DFT results

A complex of H in an interstitial position and the vacancy in diamond-cubic Ge in Fd-3m, no. 227 (at the measured lattice, charge 0, spin 1/2, about Cs symmetry, nucleus: Ge with 3 Ge at 2.46 to 2.48 Å and 1 H at 2.75 Å, with the most spin) was studied in PBEsol on HSE06 geometries (remark: probably depends on the cell's size; sensitive to the k-mesh; rough, as it's sensitive to the k-mesh; the isotropic part lacks core polarization), where its isotropic component of the germanium-73 hyperfine tensor equals -116 MHz and its anisotropic ⁷³Ge hyperfine coupling constant b (A∥ = a + 2b) equals -9.19 MHz.